r2SCAN+rVV10 shifted to the HSE06 gap gives CsSmTiS4 [P21/m] a refractive index at long wavelengths of 2.27, an electronic permittivity of 5.15, a refractive index at 589 nm of 2.41, a birefringence at long wavelengths of 0.103, a birefringence at 589 nm of 0.140 and a Abbe number of 11.